DFT results

Compound & Space group & Functional & Occupation n_3d per Ni atom & Band center ε_3d − E$_F$ of occupied Ni states [eV] & Occupation n_3d per Zn atom & Band center ε_3d − E$_F$ of occupied Zn states [eV] \\
\hline
Ca4 Ni1 Zn3 & Pmm2 & DFT-r2SCAN & 9.2 & -1.41 & 10 & -7.37 \\